Formula & Space group & Case & Method & Result \\
\hline
Sc3IrO & Cmcm & S substituting for O, 1 in 6 & DFT (PBEsol) & density of states within about 0.4 eV of the Fermi energy 0.766 states/eV per atom \\
AgZn2MnS4 & I-42m & Al substituting for Zn, 1 in 8 & DFT (PBEsol) & density of states within about 0.4 eV of the Fermi energy 0.267 states/eV per atom; spin polarization near the Fermi level 99.37 %; net spin magnetization integrated over the cell 17 μ_B; highest spin moment of any atom 3.685 μ_B \\
SrYZn2Ga2 & P-3m1 & neutral Ga-on-Y antisite, 24-atom cell & OFR2 & density of states within about 0.4 eV of the Fermi energy 0.438 states/eV per atom \\
L12 Pt3Ag & Pm-3m & - & OFR2 & density of states within about 0.4 eV of the Fermi energy 0.853 states/eV per atom \\
tetragonal Sc$_2$Cu$_3$ & #139 & - & DFT (PBEsol) & density of states within about 0.4 eV of the Fermi energy 0.636 states/eV per atom; arithmetic mean of the Voigt and Reuss shear moduli 39.91 GPa; E$_{VRH}$ 106.5 GPa; elastic stiffness c11 133.1 GPa; elastic stiffness c12 101.9 GPa; elastic stiffness c13 87.39 GPa \\
Ti3Mo2Ni & P4/mmm & neutral Ni vacancy, 24-atom cell & DFT (PBEsol) & density of states within about 0.4 eV of the Fermi energy 1.174 states/eV per atom \\
tetragonal SrCa$_2$LaIr & #123 & neutral vacant Ca site (Va$_\text{Ca}$) (site 2 of 2), simulation box of 30 atoms & r2SCAN meta-GGA & density of states within about 0.4 eV of the Fermi energy 0.755 states/eV per atom \\
tetragonal LaRu$_2$Si$_2$N & #139 & - & r2SCAN+SOC & density of states within about 0.4 eV of the Fermi energy 0.320 states/eV per atom \\